Calculated properties

crystal, symmetry, theory, remark, result
PtPd₆Au, "Fm3̄m, #225", EAM (force field), without LO-TO splitting, highest zone-center phonon 215 cm⁻¹
BaNi₂Al₂, "C2/m, #12", MACE-MPA-0 (machine-learned potential), -, formation energy -0.30 eV per atom